First-principles data

PBE gives tetragonal Sr$_{2}$ZrTiO$_{6}$ (#123) (at 15 GPa) (remark: doubtful) a hole mass (harmonic mean over directions) of 1.252 m_e.
PBE predicts that Tl2Ga2SeTe3 (Pma2) has a hole mass (harmonic mean over directions) of 0.581 m_e and an energy relative to the Fmm2 order of 0.809 meV/atom.